ωB97M(2)//PBE0-D3(BJ) gives the gas-phase reaction SiCl3(OMe) → SiHCl3 + HCHO (remark: not checked against measurements) a reaction enthalpy at 298 K of 197.4 kJ/mol.
optB88-vdW//r2SCAN+rVV10 predicts that the reaction Hf(NMe2)4 → HfC8H24N4(H)* (in which the surface's O-H bond parts, with what it took from the surface in brackets; Hf(NMe2)4 = tetrakis(dimethylamido)hafnium) at a full inhibitor layer of butanethiol (bound by BuSH + OH* → C4H9S* + H2O; 3.3 per nm²), less one molecule per cell, on amorphous HfO2 with 6.7 OH per nm² (1.19 nm² cell) (remark: not checked against measurements; one patch of a glass that a learned potential made) has a ΔE_rxn (separated reactants → adsorbed products) of -2.20 eV.
PBEsol (partly with r2SCAN force constants) + T-matrix and Boltzmann transport predicts that O(P) in zinc blende AlP (F-43m) (charge state -1, off-center O, free-carrier scattering neglected, defect concentration 1×10²⁰ cm⁻³) (remark: the same calculation in r2SCAN missed its lab check on dopants that give free carriers; the defect's scattering is probably a little low) has a lattice thermal conductivity κL at 300 K including only the force-constant perturbation of the defect of 40.3 W/m-K.
PBE0-D3(BJ) gives the gas-phase reaction SiCl3N(CH3)2 → SiCl3NCH3 + CH3 a reaction enthalpy at 298 K of 355.2 kJ/mol and a reaction entropy at 298 K and 1 bar of 184 J/(mol K).
r2SCAN-D4//ωB97X-D3(BJ) predicts that the vapor-phase conversion of CuCl into CuH(CH3)Cl via CH4 oxidative addition (remark: the same calculation in ωB97M-V missed its lab check on transition metals' reaction enthalpies; a species has a lower, rearranged form) has an enthalpy of reaction at 298 K of 183.0 kJ/mol.
ωB97M-V//ωB97X-D3(BJ) predicts that the gas-phase ligand-exchange reaction IrCl(CO)3 + Zn(C2H5)2 → Ir(C2H5)(CO)3 + Zn(C2H5)Cl (remark: not checked against measurements) has a ΔH‡ (298 K, singlet path, vs. separated reactants) of -14.0 kJ/mol.
LAK on r2SCAN geometries gives an In atom (bonded to 5 O; 3.33 Å from the defect) at interstitial H (charge -1; as a hydroxyl; nearest metals Ga at 2.5 Å, Zn at 2.5 Å, Ga at 2.9 Å, Zn at 2.9 Å and Zn at 3.2 Å) in amorphous InGaZnO4 of low density (4.75 g/cm³) (remark: such values missed their lab check, which had only other elements; a learned potential made the glass; metals trap two of the electrons, and in HSE06 such forms are almost never as stable as charge +1; includes a lasting rearrangement of the glass) a C_Q (e²qQ/h) of ¹¹⁵In of 361 MHz.
ωB97M-V//ωB97X-D3(BJ) gives the Cl-loss channel forming MoH2⁻ in DEA to gaseous MoH2Cl (remark: not checked against measurements) an Eth (thermochemical, 0 K) of 2.96 eV.
ωB97M-V//ωB97X-D3(BJ) gives gaseous Si(CF3)F2 (name: difluoro(trifluoromethyl)silicon) (remark: not checked against measurements) an IP_vert of 10.01 eV, an AIE of 8.77 eV, a VEA of 1.97 eV and an anion VDE of 3.46 eV.
CCSD(T)//ωB97X-D3(BJ) predicts that the gas-phase dissociative ionization e⁻ + PHEt → PEt + H⁺ + 2 e⁻ (remark: not checked against measurements) has an Eth (thermochemical, 0 K) of 16.79 eV.
r2SCAN ΔSCF on r2SCAN+rVV10 geometries predicts that a C atom (in C9H24N3Zr; bonded to 3 H and N; 3.9 Å above the adsorbate-free surface's top heavy atom; one of 2 alike) of the adsorbed product of the step O-H* + Zr(NEtMe)4 → O-Zr(NEtMe)3* + HNEtMe on hydroxylated α-cristobalite SiO2(101) (single silanols, 4.9 OH/nm²) (adsorption density 0.61 nm⁻²) (remark: not checked against measurements; the product may have lower forms) has a C 1s binding energy shift relative to C bonded to 3 H and N in gas-phase TEMAZ of -0.06 eV, an initial-state part of the C 1s shift (relative to C bonded to 3 H and N in gaseous Zr(NEtMe)4) of 0.37 eV and a final-state (screening) part of the C 1s shift (relative to C bonded to 3 H and N in gaseous Zr(NEtMe)4) of -0.43 eV.
HSE06 on r2SCAN geometries gives an O atom (bonded to 4 In; 3.48 Å from the defect) at interstitial H (charge -1; as H on metal; nearest metals Zn at 1.7 Å, In at 1.8 Å, In at 3.1 Å, Zn at 3.1 Å and In at 3.3 Å) in a-InZnO (In:Zn = 1:1) (remark: such values missed their lab check; a learned potential made the glass; usually not the lowest form at this charge; includes a lasting rearrangement of the glass) a ¹⁷O NMR quadrupolar coupling parameter C_Q of -1.21 MHz.